RhPt2Cu8 (C2/m), neutral C interstitial, 33-atom cell by r2SCAN → largest displacement of a host atom 0.122 angstrom
BiMg$_2$N (R$\bar{3}$m), neutral bismuth self-interstitial ($\mathrm{Bi_{i}}$), supercell size: 28 atoms by r2SCAN → largest displacement of a host atom 1.326 angstrom
silver gallium telluride (AgGaTe$_2$) (P$\bar{4}$m2), neutral gallium self-interstitial ($\mathrm{Ga_{i}}$), supercell size: 32 atoms by r2SCAN → largest displacement of a host atom 0.116 angstrom
tungsten diboride (WB$_2$) (R$\bar{3}$m), neutral oxygen at an interstitial site ($\mathrm{O_{i}}$), supercell size: 36 atoms by r2SCAN → largest displacement of a host atom 0.244 angstrom